First-principles data

Sc2Au2Sn in P4/mbm (on the lattice of Sc2Ni2Sn) was studied in r2SCAN meta-GGA, where its average DOS within approximately ±0.2 eV of the Fermi level equals 0.324 states/eV per atom.
Within DFT-LDA, orthorhombic Cu4PdNiSn2 in Pmm2 is found to have an average DOS within approximately ±0.2 eV of the Fermi level of 0.392 states/eV per atom.
trigonal HfMoN2 in P-3m1 (under biaxial strain of -1% in the (10-10) plane) was studied in DFT (PBE), where its average DOS within approximately ±0.2 eV of the Fermi level equals 0.293 states/eV per atom, its elastic strain energy equals 4.515 meV/atom and its average in-plane stress (tensile positive) equals -6.539 GPa.
PbMoCSn in P3m1 was studied in DFT (PBEsol), where its average DOS within approximately ±0.2 eV of the Fermi level equals 0.644 states/eV per atom and its mean Fermi velocity ⟨vF⟩ equals 4.608 10⁵ m/s.
Within PW91, ZrW2Mo in P2/m (+3% shear strain between [001] and [010]) is found to have an average DOS within approximately ±0.2 eV of the Fermi level of 0.779 states/eV per atom, a mean Fermi velocity ⟨vF⟩ of 4.978 10⁵ m/s, an elastic strain energy of 3.548 meV/atom and a shear component of the stress tensor of 2.203 GPa.
orthorhombic ScNbSi2 in Amm2 was studied in DFT (PBE), where its average DOS within approximately ±0.2 eV of the Fermi level equals 0.706 states/eV per atom and its mean Fermi velocity ⟨vF⟩ equals 3.258 10⁵ m/s.
Ta2Nb2CN3 in I4/mmm (+3% biaxial strain in the (001) plane) was studied in revTPSS, where its average DOS within approximately ±0.2 eV of the Fermi level equals 0.480 states/eV per atom.
orthorhombic ScTaIn2As2 in F222 (under biaxial strain of +1.5% in the (001) plane) was studied in DFT (PBE), where its average DOS within approximately ±0.2 eV of the Fermi level equals 0.484 states/eV per atom.
Within DFT (PBEsol), orthorhombic Ta2WMoC4 in Amm2 (under biaxial strain of -3% in the (010) plane) is found to have an average DOS within approximately ±0.2 eV of the Fermi level of 0.590 states/eV per atom, an elastic strain energy of 48.78 meV/atom and an average in-plane stress (tensile positive) of -25.37 GPa.
LaCoAl2 in Cmmm (+3% biaxial strain in the (001) plane) was studied in revTPSS, where its average DOS within approximately ±0.2 eV of the Fermi level equals 0.883 states/eV per atom.
tetragonal cadmium oxide in P4/nmm was studied in DFT-LDA (remark: doubtful), where its average DOS within approximately ±0.2 eV of the Fermi level equals 0.132 states/eV per atom.
cubic Li2PtGa in F-43m was studied in DFT (PBEsol), where its average DOS within approximately ±0.2 eV of the Fermi level equals 0.338 states/eV per atom and its mean Fermi velocity ⟨vF⟩ equals 8.668 10⁵ m/s.
Within DFT-LDA, TaW5 in Cmmm (at 3 GPa) is found to have an average DOS within approximately ±0.2 eV of the Fermi level of 0.407 states/eV per atom.
Within DFT (PBE), a 2D sheet of niobium diselenide (uniaxial Δa/a0 = -1%, with a the shortest lattice vector) is found to have an average DOS within approximately ±0.2 eV of the Fermi level of 0.902 states/eV per atom, an elastic strain energy of 0.920 meV/atom and a uniaxial membrane stress (negative in compression) of -0.786 N/m.
Within DFT (PBE), orthorhombic Zr2GaBi in Amm2 (sheared by +3% between the [001] and [010] axes) is found to have an average DOS within approximately ±0.2 eV of the Fermi level of 0.362 states/eV per atom and a mean Fermi velocity ⟨vF⟩ of 3.593 10⁵ m/s.
Within DFT-LDA, tetragonal CdFeO2 in P4/mmm is found to have an average DOS within approximately ±0.2 eV of the Fermi level of 0.560 states/eV per atom, a mean Fermi velocity ⟨vF⟩ of 3.328 10⁵ m/s, a spin polarisation of the electronic states near the Fermi level of -63.76 %, a maximum spin magnetic moment on a single atom of 2.809 μ_B, a Hill shear modulus of 56.92 GPa and an E_VRH of 152.8 GPa.
Within DFT (PBEsol), rhombohedral CuZr in R-3m is found to have an average DOS within approximately ±0.2 eV of the Fermi level of 1.072 states/eV per atom, a mean Fermi velocity ⟨vF⟩ of 3.951 10⁵ m/s and a total energy with respect to the Cm structure of 339.1 meV/atom.
Within DFT (PBEsol), monoclinic Hf2Nb3CN4 in Cm (sheared by +4.5% between the [001] and [010] axes) is found to have an average DOS within approximately ±0.2 eV of the Fermi level of 0.354 states/eV per atom, an elastic strain energy of 14.78 meV/atom and a shear component of the stress tensor of 9.455 GPa.
Within DFT (PBE), ScB5P in P4mm (on the lattice of SmB5P) is found to have an average DOS within approximately ±0.2 eV of the Fermi level of 0.424 states/eV per atom.
Within DFT (PBEsol), tetragonal LuRh2InBi in I4mm is found to have an average DOS within approximately ±0.2 eV of the Fermi level of 0.439 states/eV per atom.
Within LAK, BAlNSb in Pmm2 is found to have an average DOS within approximately ±0.2 eV of the Fermi level of 0.234 states/eV per atom and a mean Fermi velocity ⟨vF⟩ of 7.362 10⁵ m/s.
Within DFT (PBEsol), tetragonal TiNbN2 in I41/amd is found to have an average DOS within approximately ±0.2 eV of the Fermi level of 0.452 states/eV per atom.
trigonal TaNb2N3 in P-3m1 (pressure: 5 GPa) was studied in r2SCAN meta-GGA, where its average DOS within approximately ±0.2 eV of the Fermi level equals 0.426 states/eV per atom.
ε-niobium nitride was studied in LAK, where its average DOS within approximately ±0.2 eV of the Fermi level equals 0.604 states/eV per atom.